Formula	Symmetry	System	Functional	Specific surface energy [J/m²]
GaAl2C	P63/mmc	(10-10) surface, 7.9 Å film	GGA-PBEsol	1.5
Ti₆Al₂O (0001) surface	P3̄m1, #164	13.9 Å slab	GGA-PBEsol	2.4